Simulation summary

## Al replacing Si at the Σ = 9 (221)[11̄0] symmetrical tilt grain boundary in C1 (fluorite) CoSi₂, 0.79 solute atoms per nm²
DFT-PBEsol results
remark: not checked against measurements
E_seg at the most stable site vs. the same site type in bulk CoSi₂ (negative if bound): -0.36 eV